{"formula": "IrPt", "sg": "P-6m2", "case": "1 + 1 superlattice", "xc": "WC", "DOS within ~0.4 eV of EF [states/eV per atom]": 1.555}
{"formula": "Sr2HfTaO6", "sg": "P4/mmm", "case": "2 + 2 superlattice", "xc": "DFT (PBEsol)", "DOS within ~0.4 eV of EF [states/eV per atom]": 0.125}
{"formula": "hexagonal AgAuTl2O4", "sg": "No. 187", "xc": "AM05", "remark": "doubtful", "DOS within ~0.4 eV of EF [states/eV per atom]": 0.166}
{"formula": "HfTiZr2N4", "sg": "P2/m", "case": "2 + 2 superlattice", "xc": "DFT (PBEsol)", "DOS within ~0.4 eV of EF [states/eV per atom]": 0.358}
{"formula": "orthorhombic Pt2GeSi", "sg": "No. 26", "xc": "TPSS", "DOS within ~0.4 eV of EF [states/eV per atom]": 0.251}
{"formula": "PtPdSiGe", "sg": "Pc", "case": "2 + 2 superlattice", "xc": "DFT (PBE)", "DOS within ~0.4 eV of EF [states/eV per atom]": 0.310}
{"formula": "orthorhombic Ta3Ti", "sg": "No. 65", "xc": "RPBE", "DOS within ~0.4 eV of EF [states/eV per atom]": 1.544}
{"formula": "Cd2MnNiS4", "sg": "P3m1", "case": "1 + 1 superlattice", "xc": "DFT (r2SCAN)", "DOS within ~0.4 eV of EF [states/eV per atom]": 0.230, "spin polarization around the Fermi energy [%]": -28.32, "highest spin magnetic moment among all atomic sites [μB]": 4.258}
{"formula": "monoclinic CuCoNiGe2", "sg": "No. 6", "case": "superlattice with 2/2 periodicity", "xc": "DFT (r2SCAN)", "DOS within ~0.4 eV of EF [states/eV per atom]": 0.516}
{"formula": "trigonal VSe2", "sg": "No. 164", "xc": "optB86b-vdW", "remark": "not the ground state", "DOS within ~0.4 eV of EF [states/eV per atom]": 0.663, "spin polarization around the Fermi energy [%]": 1.37, "highest spin magnetic moment among all atomic sites [μB]": 0.306}
{"formula": "trigonal TaNbCN", "sg": "No. 143", "case": "superlattice with 2/2 periodicity", "xc": "DFT (PBEsol)", "DOS within ~0.4 eV of EF [states/eV per atom]": 0.326}
{"formula": "tetragonal Ti2TaNbCu4", "sg": "No. 123", "xc": "DFT (r2SCAN)", "remark": "doubtful", "DOS within ~0.4 eV of EF [states/eV per atom]": 0.944}
{"formula": "orthorhombic Mn2Pt3Ni3", "sg": "No. 47", "xc": "DFT (r2SCAN)", "DOS within ~0.4 eV of EF [states/eV per atom]": 0.630, "spin polarization around the Fermi energy [%]": -7.26, "highest spin magnetic moment among all atomic sites [μB]": 3.787}
{"formula": "TiPtGe2", "sg": "Pmn21", "xc": "LAK", "DOS within ~0.4 eV of EF [states/eV per atom]": 0.400}
{"formula": "HfZrCN", "sg": "C2/m", "case": "1 + 1 superlattice", "xc": "DFT (PBE)", "DOS within ~0.4 eV of EF [states/eV per atom]": 0.236}
{"formula": "Ti4AlInN2", "sg": "P-6m2", "case": "1 + 1 superlattice", "xc": "DFT (PBEsol)", "DOS within ~0.4 eV of EF [states/eV per atom]": 0.473}